Calculated properties

At the r²SCAN ΔSCF on r²SCAN+rVV10 geometries level, a surface Ru atom (bonded to 6 Al and 4 Ru, and to 2 C of the adsorbate; 0.2 Å above the adsorbate-free surface's top heavy atom; one of 2 alike) beside intact adsorbed (benzene)(1,3-cyclohexadiene)ruthenium on RuAl(110) (clean surface) (surface coverage 1.00 nm⁻²) (remark: its lab check passed, but had no case like this; partly dissociated, with a bond stretched by over 18%; at best metastable, as a reacted form is lower) shows a Ru 3d5/2 relative binding energy (substrate line set to zero) of 0.49 eV, a Ru 3d5/2 XPS shift due to initial-state effects, measured from the substrate's own peak of 0.46 eV and a core-hole screening contribution to the Ru 3d5/2 BE shift relative to the substrate signal of 0.03 eV.
At the r²SCAN+rVV10 level, a surface Hf atom (bonded to 7 O; 1.8 Å below the adsorbate-free surface's top heavy atom) beside intact adsorbed Hf(OMe)4 on hydroxylated monoclinic HfO2(-111) surface (2.3 terminal OH/nm², 2.3 bridging OH/nm²) (surface coverage 0.76 nm⁻²) (remark: a bond of the surface opens) shows a d_min(Hf–O) of 2.05 Å and a d_max(Hf–O) of 2.28 Å.
According to optB88-vdW//rev-vdW-DF2, Si3H8 adsorbed on Si-terminated ZrSi2(021) (axes c < a < b) (remark: the same calculation in rev-vdW-DF2 missed its lab check on binding energies; a pose with a barely broken bond is lower; some starts fell apart, so it may be short-lived) has a Gibbs adsorption energy within the harmonic approximation at 200 °C and 10 Pa of 0.53 eV, a Gibbs adsorption energy within the harmonic approximation at 300 °C and 10 Pa of 0.80 eV and a Gibbs adsorption energy within the harmonic approximation at 400 °C and 10 Pa of 1.08 eV.
According to r²SCAN + a Boltzmann size-effect model, nickeline (NiAs) in P63/mmc ((11-20) top surface, current in that plane and perpendicular to [0001], single crystal with fully diffuse surfaces) (remark: not checked against measurements; its bulk resistivity comes from a calculation that missed its lab check; the lattice has imaginary phonons at 295 K in one or more functionals) has a resistivity of a 5 nm wide square wire at 295 K of 36.2 μΩ·cm, a resistivity of a 10 nm wide square wire at 295 K of 25.3 μΩ·cm and a resistivity of a 20 nm wide square wire at 295 K of 20.0 μΩ·cm.
According to DD-PBE0 on r²SCAN geometries, an extra Ag atom in amorphous SiO2 (charge +1, mean over cells) (remark: the same calculation in r2SCAN missed its lab check; a learned potential made the glass) has a diffusion barrier for 10 Å of travel starting at the global-minimum site of 0.55 eV.
According to PBEsol ΔSCF on r²SCAN+rVV10 geometries, an N atom (in C16H42N4Zr; bonded to 2 C and Zr; one of 2 alike) of reacted Zr(NEt2)4 (turned into C16H42N4Zr (with H2 from the slab, on O)) on α-cristobalite SiO2(101) surface with 4.9 single silanol groups per nm² (surface coverage 0.61 nm⁻²) (remark: not checked against measurements; other products may be lower) has a core-level N 1s binding-energy shift (relative to N bonded to 2 C and Zr in gaseous Zr(NEt2)4) of 0.83 eV.
At the r²SCAN+rVV10//rev-vdW-DF2 level, atomic H adsorbed on Ru(0001) precovered with 1.9 PhEt per nm² (1.59 nm² cell, PhEt: ethylbenzene) (remark: the same calculation in rev-vdW-DF2 missed its lab check on clean surfaces; the clean surface's cell may differ in width) shows a coverage-induced change in adsorption energy from the clean surface (positive if weaker) of 0.11 eV.
According to PBE0-D3(BJ)//ωB97X-D3(BJ), the gas-phase dissociative ionization e⁻ + Ni(CO)2(NMe3) → Ni(CO)2⁺ + NMe3 + 2 e⁻ (remark: not checked against measurements; the double hybrid and the other functionals disagree) has a thermochemical threshold Eth(0 K) of 8.52 eV.
According to ωB97M-V/SMD//B3LYP-D4, the wet-etch step in which aqueous HF2⁻ breaks the Si-H bond of the silicon model cluster SiH2(SiH3)-H (explicit solvation by 3 further H2O, 1 mol dm⁻³ etchant, by an associative mechanism) (remark: this method missed its lab check) has a Gibbs energy change ΔG for forming the prereaction complex from the separated reactants at 25 °C of 29.6 kJ/mol, a ΔG_TS1 vs. isolated reactants (Si–F bond making plus 2 H transfers, T = 25 °C) of 67.4 kJ/mol, a G_rel of the intermediate (adduct, 25 °C, separated reactants as reference) of 62.0 kJ/mol, a relative Gibbs energy of TS2 (Si-H cleavage and H transfer, 25 °C, separated reactants = 0) of 72.4 kJ/mol and a free energy of the product complex with respect to the isolated reactants at 25 °C of -57.0 kJ/mol.
According to ωB97M-V//r²SCAN+rVV10, the reaction Al(C2H5)* + 2 F* → AlF2(C2H5)(g) at the added Al atom (originally bonded to 5 F) on α-AlF3(01-12) plus one AlF3 unit (in-plane supercell area: 1.92 nm2) (remark: not checked against measurements) has a desorption energy (E_des) of the etch product of 3.26 eV.
According to binary-encounter-Bethe (BEB) theory on Hartree-Fock orbitals with an ωB97M-V threshold, gaseous NbF4 (name: niobium tetrafluoride) (remark: not checked against measurements; Hartree-Fock's electronic state may differ from DFT's) has a kiz (Maxwellian, Te = 2 eV) of 7e-17 m³/s, a kiz (Maxwellian, Te = 3 eV) of 5.3e-16 m³/s, a kiz (Maxwellian, Te = 5 eV) of 4e-15 m³/s and a kiz (Maxwellian, Te = 10 eV) of 2.9e-14 m³/s.
At the r²SCAN+rVV10//rev-vdW-DF2 level, the reaction AlH(CH3)2Cl* → AlH(CH3)2* + Cl* on Al/Sc-terminated Al3Sc(111) (remark: the same calculation in rev-vdW-DF2 missed its lab check; no saddle, as the path falls straight to the products) shows a proposed-path barrier height above the adsorbed initial state of 0.12 eV.
At the r²SCAN+rVV10 level, the reaction [C6H5N]H* + Ta(NMe2)5 → [C6H5N]Ta(NMe2)4* + HNMe2 (Ta(NMe2)5 = pentakis(dimethylamido)tantalum) at a full inhibitor layer of aniline (bound by aniline → C6H6N* + ½ H2; 2.0 per nm²) on W (110), bare (1.48 nm² periodic slab model) (remark: an unconfirmed saddle) shows a shorter reacting H-N distance at the transition state of 1.20 Å, a reacting H-N distance at the transition state (longer of two) of 1.45 Å, a shorter reacting Ta-N distance at the transition state of 2.21 Å and a reacting Ta-N distance at the transition state (longer of two) of 3.86 Å.
According to r²SCAN+rVV10, hexafluorobutadiene adsorbed on hydroxylated monoclinic ZrO2(-111), with 4.5 bridging OH per nm² (associative (non-dissociative) adsorption at 0.75 nm⁻²) has a net QTAIM charge of the adsorbate of -0.23 e and a vacuum level shift ΔE_vac due to adsorption of 0.45 eV.
At the r²SCAN-D4//ωB97X-D3(BJ) level, the gas-phase dissociative electron attachment e⁻ + EtOH → C2H5⁻ + OH (parent molecule: ethanol) (remark: not checked against measurements) shows a thermochemical threshold Eth(0 K) of 4.11 eV.
At the PBE0-D3(BJ)//ωB97X-D3(BJ) level, the gas-phase dissociative ionization e⁻ + Si(OH)(OEt)2 → Si(OH)(OEt)⁺ + OEt + 2 e⁻ (remark: not checked against measurements; a structure keeps a stray imaginary mode) shows a thermochemical threshold Eth(0 K) of 11.26 eV.
At the r2SCAN meta-GGA level, the Al–H complex (Al(Si)–H(i)) in sinoite (disilicon dinitride oxide) (charge 0, atom: Al with 1 O at 1.70 Å and 3 N at 1.80 to 1.96 Å, part of the defect) shows a ground-state Bader charge of Al of 2.44 e.
According to r2SCAN meta-GGA, an O atom (bonded to 3 In and 1 Zn; 3.86 Å from the defect) at interstitial H (charge +1; as a hydroxyl; nearest metals Zn at 2.4 Å, Zn at 2.5 Å, Ga at 2.6 Å, In at 2.8 Å and Zn at 2.8 Å) in amorphous InGaZnO4 (cooled at 270 K/ps) (remark: not checked against measurements; a learned potential made the glass; includes a lasting rearrangement of the glass; without the cell's charged background, about 0.2 eV higher per unit of positive charge; with the core hole its sign may differ) has an initial-state O 1s binding energy relative to the average for oxygen in the defect-free film of -0.17 eV and a defect-induced initial-state shift in the O 1s binding energy of the same atom of -0.11 eV.
According to optB88-vdW//rev-vdW-DF2, MoOF* → MoF* + O* on Mo(110) precovered with 7.1 N/nm² (periodic surface cell of 1.12 square nanometres) (remark: the same calculation in rev-vdW-DF2 missed its lab check on clean surfaces' barriers; the barrier may be too high, as the path starts above the reactants' lowest state; the saddle has no imaginary mode on a rigid slab) has a difference in gas-referenced transition-state energy between the covered and clean surfaces (covered − clean) of 0.28 eV.
At the transition-state theory on rev-vdW-DF2//r²SCAN+rVV10 level, the reaction Si2H6(g) → SiH3* + SiH3* (dissociative adsorption; the two halves go to neighbouring atoms of two dimers in one row) at whichever two nearby dimer atoms give the lowest path (bare Ge and bare Ge) on clean 2×1 Si(001) with all top-layer sites occupied by germanium (2.36 nm² simulation cell) (remark: r2SCAN+rVV10 missed its lab check on barriers; a lower path may exist) shows a decadic logarithm of the rate per available site in 1/s, from the gas phase over the barrier, at 1 Torr and 400 °C of -2.3, a decadic logarithm of the rate per available site in 1/s, from the gas phase over the barrier, at 1 Torr and 600 °C of -1.4, a decadic logarithm of the rate per available site in 1/s, from the gas phase over the barrier, at 1 Torr and 800 °C of -0.8, a decadic logarithm of the rate per available site in 1/s, from the gas phase over the barrier, at 1 Torr and 1000 °C of -0.4, a log10 of the rate coefficient in s⁻¹ for crossing the barrier out of the adsorbed state at 400 °C of 4.7 and a log10 of the rate coefficient in s⁻¹ for crossing the barrier out of the adsorbed state at 600 °C of 6.3.
At the r²SCAN+rVV10 level, W_Hf in free-standing monolayer 1T-HfS2 (remark: a lower bound, as the guest's own compounds aren't counted; not checked against measurements) shows a formation energy at q = 0 under hafnium-rich conditions with body-centered cubic tungsten as the W source of 4.55 eV and a formation energy at q = 0 under sulfur-rich conditions with body-centered cubic tungsten as the W source of -0.66 eV.
According to r²SCAN with spin–orbit coupling + Boltzmann transport with a constant mean free path, La3Nb2N6 in I4/mmm, #139 (crystal structure from r2SCAN) (remark: the same calculation in r2SCAN missed its lab check; so anisotropic that a polycrystal's value can lie far from the mean; numerically unsure, as it hardly conducts in one direction) has a normal Hall coefficient at 295 K (low field along a, negative for n-type conduction) of -21.0 ×10⁻¹⁰ m³/C, an initial slope dρ_H/dB of the ordinary Hall resistivity at 295 K for B ∥ c (negative if electron-like) of -10.1 ×10⁻¹⁰ m³/C and an ordinary RH at 295 K (low-field limit, directional average, negative if electron-like) of -17.3 ×10⁻¹⁰ m³/C.
According to transition-state theory on HSE06-D3(BJ)//r²SCAN+rVV10, the reaction O-H* + MoOF4 → O-MoOF3* + HF at a full inhibitor layer of aniline (bound by aniline + OH* → C6H6N* + H2O; 4.5 per nm²), less one molecule per cell, on amorphous Al2O3 surface with an OH density of 7.2 nm⁻² (supercell area 1.11 nm², p_gas = 10 Pa) (remark: not checked against measurements; a higher saddle may lie on the way; its electronic state is in doubt; one patch of a glass that a learned potential made; other bonds change too; the slab has a lower form; with estimated vibrations) has a log10(r_net / s⁻¹) per site at 250 °C, competing reactions neglected of -6.8, a log10(r_net / s⁻¹) per site at 400 °C, competing reactions neglected of -5.5 and a log10(r_net / s⁻¹) per site at 550 °C, competing reactions neglected of -4.7.
According to transition-state theory on rev-vdW-DF2//r²SCAN+rVV10, the reaction RuO4 → RuO4* (with its Ru=O added across a bond of the surface's Si, which opens) on amorphous Si3N4 with F and NH surface densities of 4.3 and 4.3 nm⁻², respectively (supercell area 1.16 nm², p_gas = 10 Pa) (remark: this method missed its lab check on sticking probabilities; its edge-sharing tetrahedra may be unusually reactive; one patch of a glass that a learned potential made; the slab has a lower form; with estimated vibrations) has a lg(k/s⁻¹) for the reaction starting from the adsorbed state, 250 °C of 1.5.
According to HSE06-D3(BJ)//r²SCAN+rVV10, the reaction PH2C(CH3)3(g) → PHC(CH3)3* + H* (dissociative adsorption) at the two atoms of one dimer (bare Si and bare Si) on hydrogen-passivated (2×1) reconstruction of the silicon (001) surface, outside the reaction site (2.36 nm² simulation cell) (remark: r2SCAN+rVV10 missed its lab check on barriers) has a forward reaction barrier from the adsorbed state of 0.67 eV, an ETS − E(separated reactants) of -1.16 eV and a ΔE‡_rev of 1.57 eV.
According to r²SCAN+rVV10, tetragonal (P42/nmc) ZrO2 with Y on 12.5% of the cation sites, Ti on 6.25% of the cation sites and compensating vacancies on 3.12% of the O sites (stress-free, one quasi-random Zr26Y4Ti2O62 cell) (remark: the tetragonal cell is distorted, and is tetragonal only on average) has an effective CN of Y of 7.8, an average first-shell bond length of Y of 2.328 Å, an effective CN of Zr of 6.8, an average first-shell bond length of Zr of 2.157 Å, an effective CN of Ti of 4.7 and an average first-shell bond length of Ti of 1.919 Å.
At the B2GP-PLYP-D3(BJ)//ωB97X-D3(BJ) level, gaseous CF3CH=CHF (name: (E)-1,3,3,3-tetrafluoropropene) shows a vertical ionisation energy (VIE) of 11.23 eV and an adiabatic IE of 10.77 eV.
At the r2SCAN meta-GGA level, a pair of substitutional molybdenum (replacing aluminum) and interstitial oxygen atoms in aluminum (Al) in Fm-3m, #225 (108-atom host supercell) shows a distance between the molybdenum and oxygen atoms in the most energetically favorable arrangement found of 4.31 Å.
At the r²SCAN ΔSCF on HSE06 geometries level, a Si atom (bonded to 3 Si at 2.34 to 2.39 Å and 1 As at 2.42 Å; bonded to the added As; 2.0 Å into the Si0.75Ge0.25 from the interface) at a Si dangling bond (backed by three Si) with As in place of the Si (charge 0; 0.6 Å into the Si0.75Ge0.25 from the interface) in a stack of SiO2/Si0.75Ge0.25(001) stack with the Si0.75Ge0.25 coherently strained to silicon (remark: atoms' shifts narrowly missed their lab check; one small model of the interface; the alloy is an ordered stand-in; the frozen core made Si's shifts 12% too large in test molecules) shows a ΔBE (Si 2p, same atom, with defect minus without) of 0.26 eV.
According to ωB97M-V//ωB97X-D3(BJ), GaF3⁻(g) → GaF2(g) + F⁻(g) (remark: not checked against measurements) has an energy of dissociation at 0 K of 3.59 eV.
At the DFT (PBEsol) level, monoclinic (P21/c) ZrO2 with Ba on 6.25% of the cation sites and Mo on 6.25% of the cation sites (stress-free, one quasi-random Zr28Ba2Mo2O64 cell) (remark: not checked against measurements) shows an orientationally averaged ε∞ of 5.43.
According to RPBE//rev-vdW-DF2, AlH2(CH2CHCH2) adsorbed on the Al/Ir-terminated IrAl(110) surface (remark: the same calculation in rev-vdW-DF2 missed its lab check on binding energies; a bond is so stretched that an adsorbate may be little more than its pieces) has a Gibbs adsorption energy within the harmonic approximation at 200 °C and 10 Pa of -1.64 eV, a Gibbs adsorption energy within the harmonic approximation at 300 °C and 10 Pa of -1.38 eV and a Gibbs adsorption energy within the harmonic approximation at 400 °C and 10 Pa of -1.13 eV.